compound; system; functional; remark; transition-state energy (relative to the separated reactants) [eV]; activation barrier (from the adsorbed state) [eV]; shift of the transition-state energy by the inhibitor (inhibited less uninhibited surface, each at its best site) [eV]; reaction energy (from the separated reactants to the adsorbed products) [eV]; reaction energy (from the separated reactants to the separated products) [eV]
amorphous SiO2 with 4.1 OH per nm²; "reaction O-H* + Al(iBu)3 → O-Al(iBu)2* + isobutane (Al(iBu)3 = triisobutylaluminium) at a full inhibitor layer of (dimethylamino)trimethylsilane (bound by SiMe3(NMe2) + H* → SiC3H9* + C2H7N; 2.8 per nm²), 1.45 nm² cell"; optB88-vdW//r²SCAN+rVV10; "not checked against measurements; one patch of a glass that a learned potential made; the slab has a lower form"; 0.80; 1.80; 2.03; -2.20; -1.62